With rev-vdW-DF2, we obtain for the reaction Si(CH3)(CHCH2)* → SiCHCH2* + CH3* on Al/Cu-terminated η2-CuAl(001) (axes b < c < a) (remark: this method missed its lab check) an activation barrier from the adsorbed reactant of 1.01 eV.
Calculations on the reaction CHC* → C2* + H* on Ru/Si-terminated CsCl-type RuSi(110) precovered with 14.4 Si per nm² (0.97 nm² cell) with optB88-vdW//rev-vdW-DF2 (remark: the same calculation in rev-vdW-DF2 missed its lab check on clean surfaces' barriers; an adsorbed state may be short-lived; the barrier may be too high, as the path starts above the reactants' lowest state; the surface itself rearranges) yield an activation barrier from the adsorbed reactant of 1.92 eV.
Calculations on the reaction SiH3CH3* → SiH2CH3* + H* on Ni/Si-terminated NiSi(111) precovered with 2.6 PF3 per nm² (1.16 nm² cell) with r²SCAN+rVV10//rev-vdW-DF2 (remark: the same calculation in rev-vdW-DF2 missed its lab check on clean surfaces' barriers) yield an activation barrier from the adsorbed reactant of 0.33 eV, an energy of the transition state relative to the gas-phase reactant of -0.10 eV and an energy of the transition state less that on the clean surface, both relative to the gas of 0.20 eV.
With optB88-vdW//rev-vdW-DF2, we obtain for the reaction chd* → cyclo[CH2CHCHCHCHCH]* + H* on Si/Ti-terminated C54-TiSi2(131) (axes a < b < c) (chd: 1,3-cyclohexadiene) (remark: the same calculation in rev-vdW-DF2 missed its lab check) an activation barrier from the adsorbed reactant of 0.58 eV and an energy of the transition state relative to the gas-phase reactant of -1.21 eV.